Q: What does r²SCAN give for the (Al_Hf + Nb_Hf) complex in baddeleyite-type hafnium oxide?
A: The binding energy of the complex (> 0 is attractive) for Al_Hf^× + Nb_Hf^• → (Al_Hf-Nb_Hf)^• is 0.22 eV, the binding energy of the complex (> 0 is attractive) for Al_Hf′ + Nb_Hf^• → (Al_Hf-Nb_Hf)^× is 0.42 eV, the binding energy of the complex (> 0 is attractive) for Al_Hf′ + Nb_Hf^× → (Al_Hf-Nb_Hf)′ is 0.09 eV and the binding energy of the complex (> 0 is attractive) for Al_Hf′ + Nb_Hf′ → (Al_Hf-Nb_Hf)′′ is -0.09 eV.

Task: estimate the r²SCAN result for the (Ga_Zr + Ta_Zr) complex in baddeleyite (zirconia).
Answer: binding energy of the complex (> 0 is attractive) for Ga_Zr′ + Ta_Zr^• → (Ga_Zr-Ta_Zr)^× 0.36 eV and binding energy of the complex (> 0 is attractive) for Ga_Zr′ + Ta_Zr^× → (Ga_Zr-Ta_Zr)′ 0.15 eV

Task: estimate the r²SCAN result for the (S_O + S_O) complex in alpha-quartz silica (No. 154).
Answer: binding energy of the complex (> 0 is attractive) for S_O^• + S_O^• → (S_O-S_O)^•• 0.60 eV, binding energy of the complex (> 0 is attractive) for S_O^× + S_O^• → (S_O-S_O)^• 0.75 eV and binding energy of the complex (> 0 is attractive) for S_O^× + S_O^× → (S_O-S_O)^× 0.05 eV

Task: estimate the HSE06 result for the (F_O + Ge_Al) complex in α-alumina (remark: some electrons of F_O–Ge_Al(-3) may be the host's own).
Answer: binding energy of the complex (> 0 is attractive) for F_O′ + Ge_Al′′ → (F_O-Ge_Al)′′′ 2.15 eV

Task: estimate the HSE06 result for the (Li_Ga + Mg_Ga) complex in wurtzite gallium nitride.
Answer: binding energy of the complex (> 0 is attractive) for Li_Ga^× + Mg_Ga′ → (Li_Ga-Mg_Ga)′ 0.21 eV, binding energy of the complex (> 0 is attractive) for Li_Ga′ + Mg_Ga′ → (Li_Ga-Mg_Ga)′′ -0.19 eV and binding energy of the complex (> 0 is attractive) for Li_Ga′′ + Mg_Ga′ → (Li_Ga-Mg_Ga)′′′ -1.00 eV

Q: What does PBE0 give for the (Si_Hf + H_i) complex in ordered Hf0.5Zr0.5O2 (No. 7) (ordered arrangement of the alloy atoms)?
A: The binding energy of the complex (> 0 is attractive) for Si_Hf^× + H_i^• → (Si_Hf-H_i)^• is 0.75 eV and the binding energy of the complex (> 0 is attractive) for Si_Hf^× + H_i′ → (Si_Hf-H_i)′ is 1.56 eV.

Q: What does HSE06 give for the (Ca_Ga + V_O) complex in beta-gallium oxide (No. 12)?
A: The binding energy of the complex (> 0 is attractive) for Fermi level at the host's own trapped hole's level is 0.47 eV, the binding energy of the complex (> 0 is attractive) for Fermi level in the middle of the gap is 1.03 eV, the binding energy of the complex (> 0 is attractive) for Fermi level at the conduction band minimum is 0.50 eV and the binding energy of the complex (> 0 is attractive) for neutral pair from neutral constituents is 2.28 eV.